formula  symmetry  system  theory  defect luminescence FWHM at 300 K [eV]  defect Huang-Rhys factor S
Mg$_{3}$ZnS$_{4}$  No. 31  lithium substitutional on zinc  the study of a defect (r²SCAN, along one configuration coordinate)  0.49  21.4
AlSi$_{3}$C$_{3}$N  No. 156  beryllium substitutional on aluminum  the study of a defect (r²SCAN, along one configuration coordinate)  0.59  13.0
CsCdScSe$_{3}$  No. 63  arsenic substitutional on selenium  the study of a defect (r²SCAN, along one configuration coordinate)  0.48  37.7
Al$_{4}$P$_{2}$I$_{3}$Br$_{3}$  No. 82  tellurium substitutional on iodine  the study of a defect (r²SCAN, along one configuration coordinate)  0.37  12.6
K4Cu2Te2S  C2/c  Ni on Cu's site  the study of a defect (r²SCAN, along one configuration coordinate)  0.35  24.2
AlTeAt  Pnma  Be on Al's site  the study of a defect (r²SCAN+rVV10, along one configuration coordinate)  0.33  15.8
K$_{3}$Na$_{2}$Ag$_{3}$Sn$_{4}$O$_{12}$  No. 12  palladium substitutional on silver  the study of a defect (r²SCAN, along one configuration coordinate)  0.37  4.6